First-principles data

Calculations on PbGe3SSeTe2 (Pmm2) with PBE (remark: doubtful: the cell and its end members may not have kept one structure) yield an energy relative to the composition-weighted average of Pb4SSeTe2 and Ge4SSeTe2 in their Pmm2 forms of 3.119 meV/atom.